Formula & System & Functional & Remark & Result \\
\hline
fluorinated monoclinic HfO2(-111), with 18.3 F per nm² & reaction Hf* + 4 F* + pyridine(g) → Hf vacancy + HfF4(py)(g) (py = pyridine) at a top Hf atom (originally bonded to 6 F; already out on the surface, 6.3 Å from its lattice site), in a rebuilt form of the surface, 1.31 nm² cell & rev-vdW-DF2//r2SCAN+rVV10 & not checked against measurements; the surface has many rebuilt forms, and lower ones may exist; the surface is metastable, as it has a lower form & overall reaction energy per atom removed 0.96 eV \\
amorphous In-Ga-Zn-O (In:Ga:Zn = 1:1:4) & O atom (bonded to 1 Ga and 2 Zn; 2.98 Å from the defect) at an O vacancy (charge 0; the missing O was bonded to 2 Ga and 2 Zn; nearest metals Ga at 1.5 Å, Ga at 1.6 Å, Zn at 2.5 Å, Zn at 2.8 Å and Zn at 3.3 Å) & LAK on r2SCAN geometries & such values missed their lab check; a learned potential made the glass; includes a lasting rearrangement of the glass; the sign means little, as η is near 1 & C_Q(¹⁷O) 3.93 MHz \\